When neutral helium in an interstitial position in NiB (space group Cmcm) (in the boron-rich limit, using a cell of 24 atoms) is calculated with PET-MAD-S 1.6 (machine-learned potential), the defect formation energy is 5.77 eV.
We ran r2SCAN on a neutral missing barium atom in Ba2CaPd3Bi4 (space group P-4m2) (pure-element reservoirs, 30-atom supercell) and found that its defect formation energy is 3.84 eV.
We ran r2SCAN on a neutral Cu-on-Sb antisite (next to 1 Cu, 1 Fe and 2 Sb) in Fe3CuSb12 (space group R-3) (32-atom cell, from the pure elements) (remark: doubtful) and found that its defect formation energy is 1.51 eV.
We ran PBEsol on a neutral missing selenium atom in a sheet of Hf3S2SeTe3 (pure-element reservoirs, 36-atom supercell) and found that its defect formation energy is 3.66 eV.
When neutral hydrogen in an interstitial position in Au8In3 (space group C2/m) (in the indium-rich limit, using a cell of 33 atoms) is calculated with TM (remark: doubtful: it includes the strain energy of another functional's geometry), the defect formation energy is 0.91 eV.
We ran PET-OMat-S (machine-learned potential) on a neutral missing phosphorus atom (4-fold site) in AlBP2 (space group Pmn2_1) (pure-element reservoirs, 32-atom supercell) and found that its defect formation energy is 1.82 eV.
We ran HSE06 on neutral oxygen in an interstitial position in Ta4V2C3 (space group P3m1) (pure-element reservoirs, 36-atom supercell) (remark: doubtful: it includes the strain energy of another functional's geometry) and found that its defect formation energy is -1.99 eV.
When neutral antisite palladium on the copper sublattice (next to 2 Cu and 10 Pd) in Pd13Cu3 (space group Amm2) (in the palladium-rich limit, using a cell of 32 atoms) is calculated with PBEsol, the defect formation energy is 0.04 eV.